DFT results

When a (101) slab of Cu<sub>2</sub>Nd<sub>4</sub>O<sub>7</sub> (C2/m) is calculated with r2SCAN+U+rVV10 (remark: 4f levels left out), the valence band maximum below the vacuum level is 4.99 eV. When a (100) slab of melilite-type Be<sub>2</sub>Er<sub>2</sub>GeO<sub>7</sub> is calculated with r2SCAN meta-GGA (remark: 4f levels left out), the valence band maximum below the vacuum level is 6.38 eV. When a (001) slab of RuRb<sub>2</sub>O<sub>4</sub> (Pnma) is calculated with r2SCAN meta-GGA, the valence band maximum below the vacuum level is 3.44 eV. We ran r2SCAN meta-GGA on a (100) slab of AuNaF<sub>4</sub> (I4/mcm) and found that its valence band maximum below the vacuum level is 8.44 eV. We ran r2SCAN meta-GGA on a (001) slab of ZrLi<sub>2</sub>O<sub>3</sub> (C2/m) and found that its valence band maximum below the vacuum level is 5.12 eV. When a (100) slab of MoOF<sub>3</sub> (P2<sub>1</sub>/c) is calculated with r2SCAN meta-GGA, the valence band maximum below the vacuum level is 6.85 eV. We ran r2SCAN meta-GGA on a (102) slab of Zn<sub>3</sub>CdS<sub>4</sub> (I-42m) and found that its valence band maximum below the vacuum level is 6.30 eV. We ran r2SCAN+rVV10 on a (101) slab of Ag<sub>2</sub>TeI<sub>4</sub> (I4/m) and found that its valence band maximum below the vacuum level is 5.77 eV. We ran r2SCAN+rVV10 on a (01-11) slab of Y<sub>2</sub>O<sub>2</sub>Se (P-3m1) and found that its valence band maximum below the vacuum level is 4.96 eV. When a (001) slab of Al<sub>2</sub>MnO<sub>4</sub> (Imma) is calculated with r2SCAN meta-GGA, the valence band maximum below the vacuum level is 6.27 eV. We ran r2SCAN meta-GGA on a (201) slab of Ta<sub>2</sub>SrO<sub>6</sub> (Pnma) and found that its valence band maximum below the vacuum level is 6.00 eV. We ran r2SCAN meta-GGA on a (100) slab of TaCrO<sub>4</sub> (I4<sub>1</sub>md) and found that its valence band maximum below the vacuum level is 6.49 eV. When a (001) slab of SnMg<sub>3</sub>Cs<sub>2</sub>P<sub>4</sub> (Ibam) is calculated with r2SCAN meta-GGA, the valence band maximum below the vacuum level is 2.34 eV. We ran r2SCAN+rVV10 on the (100) surface of MgAl2O4 spinel (Fd-3m) and found that its valence band maximum below the vacuum level is 6.54 eV. We ran r2SCAN+rVV10 on the (110) surface of CuHg2AlTe4 (Pmn21) and found that its valence band maximum below the vacuum level is 5.09 eV. When the (10-3) surface of YTa3N6 (P21/m) is calculated with r2SCAN meta-GGA, the valence band maximum below the vacuum level is 5.27 eV. When a (112) slab of AlYO<sub>3</sub> perovskite is calculated with r2SCAN meta-GGA, the valence band maximum below the vacuum level is 6.65 eV. When the (010) surface of In2Si2O7 (P21/c) is calculated with r2SCAN meta-GGA, the valence band maximum below the vacuum level is 7.64 eV. We ran r2SCAN meta-GGA on a (001) slab of La<sub>2</sub>Ba<sub>2</sub>O<sub>5</sub> (P2<sub>1</sub>/c) and found that its valence band maximum below the vacuum level is 4.58 eV. We ran r2SCAN meta-GGA on a (11-1) slab of Sc<sub>2</sub>RaF<sub>8</sub> (C2/m) and found that its valence band maximum below the vacuum level is 9.31 eV. When the (001) surface of TiSe3 (P21/m) is calculated with r2SCAN+rVV10, the valence band maximum below the vacuum level is 5.09 eV. We ran r2SCAN+rVV10 on a (010) slab of CdYCsSe<sub>3</sub> (Cmcm) and found that its valence band maximum below the vacuum level is 3.17 eV. When a (010) slab of GaAuTeS (Cc) is calculated with r2SCAN+rVV10, the valence band maximum below the vacuum level is 5.91 eV. When a (0001) slab of CuCa<sub>2</sub>O<sub>2</sub>Cl (R-3m) is calculated with r2SCAN+rVV10, the valence band maximum below the vacuum level is 6.05 eV.